First-principles data

Q: What does GGA-PBEsol give for Be4PbSSe4 (space group I-4m2) (remark: doubtful: the cell is unstable against strain in DFT)?
A: The elastic constant C11 is 122.7 GPa, the elastic constant C12 is 23.76 GPa, the elastic constant C13 is 51.64 GPa, the elastic constant C33 is 128.7 GPa and the elastic constant C44 is -844.9 GPa.

Task: estimate the HSE06 result for InRh2Ta (space group Fm-3m) (remark: doubtful: the cell is unstable against strain in DFT).
Answer: elastic constant C11 63.14 GPa, elastic constant C12 302.0 GPa and elastic constant C44 23.24 GPa

Task: estimate the MACE-MPA-0+D3(BJ) (machine-learned potential) result for tetragonal YLiO2 (remark: doubtful: it relaxed to a cell whose proportions differ from the given one's by over 8%).
Answer: elastic constant C11 34.40 GPa, elastic constant C12 338.4 GPa, elastic constant C13 57.48 GPa, elastic constant C33 60.77 GPa and elastic constant C44 64.06 GPa

Task: estimate the LDA result for InZr2Mg (space group Fm-3m) (remark: doubtful: the cell is unstable against strain in DFT).
Answer: elastic constant C11 83.13 GPa, elastic constant C12 107.3 GPa and elastic constant C44 68.91 GPa